Calculated properties

With PET-OMat, we obtain for PrW4C4 (space group I4/m) a (∂P/∂T)_V at 300 K (MLIP) of 3.35 MPa/K.
Calculations on rhombohedral F₂LuNa₃O₂ (space group R3̄m) with r2SCAN yield a magnetic moment per atom of 0.00 μ_B/atom.
Calculations on cubic CuLiSb (space group F4̄3m) with PBEsol yield a magnetic moment per atom of 0.00 μ_B/atom.
With r2SCAN, we obtain for rhombohedral InSn (space group R3̄m) a magnetic moment per atom of 0.00 μ_B/atom.
Calculations on monoclinic CdHgSiTe₄ (space group Pc) with r2SCAN+rVV10 yield an E_form of -0.24 eV atom⁻¹.
With HSE06, we obtain for Ba2MgTeO6 (space group Fm-3m) a calculated band gap of 3.94 eV.
With r2SCAN+D4, we obtain for (NO2)BrF6 (space group C2/m) a calculated band gap of 2.78 eV.
With r2SCAN+rVV10, we obtain for orthorhombic AlAsBe₂Se₂ (space group Imm2) a calculated band gap of 2.05 eV.